Computed values

Formula; Space group; Case; Functional; Remark; Result
4H-SiC; P63mc; C on Si's site next to vanadium (V, which isn't a vacancy) on Si's site, 4H polytype, charge -1, spin 1, on the quasi-cubic site of Si and the quasi-cubic site of Si, about C1 symmetry, nucleus: Si with 4 C at 1.85 to 1.91 Å, 3.17 Å from the atom with the most spin; DD-PBE0 on HSE06 geometries; -; ∫(ρ↑ − ρ↓) dV over the atom's Voronoi cell 0.009 electrons
monoclinic HfO2; -; Sr–Sn complex (Sr_Hf–Sn_Hf), charge -1, spin 1/2, about C1 symmetry, nucleus: Sn with 6 O at 1.99 to 2.14 Å, part of the defect, 2.78 Å from the atom with the most spin; HSE06; this charge is never the stable one; "∫(ρ↑ − ρ↓) dV over the atom's Voronoi cell -0.006 electrons; net s-electron spin within the atom's projector augmented-wave sphere -0.003 electrons; PAW-sphere p spin population of the atom -0.005 electrons; atomic d spin population ρd (PAW sphere) -0.001 electrons; f-projected spin magnetization within the atom's PAW sphere 0.001 electrons"